Simulation summary

At the r²SCAN+rVV10 level, the reaction O-H* + O-Zr(OH)3* → (O)2Zr(OH)2* + H2O (condensation; following O-H* + ZrCl4 → O-ZrCl3* + HCl and then O-ZrCl3* + H2O → O-ZrCl2(OH)* + HCl and then O-ZrCl2(OH)* + H2O → O-ZrCl(OH)2* + HCl and then O-ZrCl(OH)2* + H2O → O-Zr(OH)3* + HCl; the grafted Zr is bonded to one O and one OH of the surface) on a-SiO$_{2}$ slab with a surface OH concentration of 4.1 per nm² (simulation cell of area 1.45 nm²) (remark: one patch of a glass that a learned potential made) shows a zero-point vibrational energy correction to the activation barrier of -0.08 eV.